Calculations on an ordered monolayer of the thiol C18H38S (R-SH → RS* + ½ H2, R = octadecyl) on unmodified copper (111) (4.55 molecules per square nanometre, with 1 in the computational cell) with rev-vdW-DF2 (remark: this kind of calculation missed its lab check; without the metal adatoms that real thiolates bind; such changes were mostly too negative) yield a work function change upon coating of -1.09 eV.